DFT results

| Compound | Symmetry | System | Method | Result |
|---|---|---|---|---|
| rhombohedral GeI2 (germanium(II) iodide) | #166 | hydrogen interstitial | the study of a defect in DD-RSH-CAM (on r²SCAN+rVV10's structures) | donor level below the CBM (DD-RSH-CAM) 1.59 eV; E_A − E_VBM of the defect (DD-RSH-CAM) 1.27 eV; depth of the deepest CTL from the closest band edge (DD-RSH-CAM functional) 1.27 eV |
| rhombohedral MgTiN2 | #166 | - | r²SCAN | bulk modulus K 218 GPa |